First-principles data

formula	case	functional	remark	result
amorphous Al2O3 surface at a coverage of 7.2 OH per nm²	N atom (bonded to 3 C, and to Al of the surface) of intact adsorbed NMe3, coverage 0.90 per nm²	r2SCAN ΔSCF on r2SCAN+rVV10 geometries	not checked against measurements; one small patch, and a learned potential made the glass; the surface is metastable, as it has a lower form	core-level N 1s binding-energy shift (relative to N bonded to 3 C in gaseous NMe3) 1.00 eV; initial-state part of the N 1s shift (relative to N bonded to 3 C in gaseous NMe3) 2.15 eV; final-state (screening) part of the N 1s shift (relative to N bonded to 3 C in gaseous NMe3) -1.15 eV
the aqueous cleavage of the Si-Si bond of SiF-Si at a corner of a ten-atom cage cut from silicon and capped with H, as on a (111) face (a cluster model of silicon) by HF2⁻	3 further explicit waters, etchant at 1 mol/L, associative path	LC-ωPBE-D3(BJ)/SMD//B3LYP-D4	this method missed its lab check	ΔGRC relative to isolated reactants (T = 25 °C) 31.3 kJ/mol; Gibbs energy of activation Δ‡G for TS1 measured from the isolated reactants (formation of the Si-F bond, 25 °C) 53.1 kJ/mol; relative Gibbs energy of intermediate 1 (adduct, 25 °C, separated reactants = 0) 45.5 kJ/mol; ΔG(IM2) relative to isolated reactants (bond cleaved, new group on central atom, T = 25 °C) 87.1 kJ/mol; relative free energy of TS3 (2 H transfers, 25 °C, isolated reactants = 0) 103.9 kJ/mol; relative Gibbs energy of the post-reaction complex (25 °C, separated reactants as zero) -63.5 kJ/mol
amorphous InGaZnO4	Ga atom (neighbours O at 1.75, 1.76 and 1.79 Å; nearest metal Ga at 3.04 Å; 2.08 Å from the defect) at an O vacancy (charge +2; the missing O was bonded to 2 Ga and 1 Zn; nearest metals Zn at 1.9 Å, Ga at 2.1 Å, Ga at 2.7 Å, In at 3.6 Å and Ga at 3.8 Å)	LAK on r2SCAN geometries	such values missed their lab check; a learned potential made the glass; includes a lasting rearrangement of the glass	nuclear quadrupole coupling constant C_Q of ⁷¹Ga 66.2 MHz; EFG asymmetry parameter η 0.20
gaseous SiF	name: fluorosilylidyne radical	ωB97X-D3(BJ)	-	Hirshfeld charge of the silicon atom 0.21 e; Hirshfeld charge of the fluorine atom -0.21 e; Hirshfeld spin density on Si 0.93; Hirshfeld spin density on F 0.07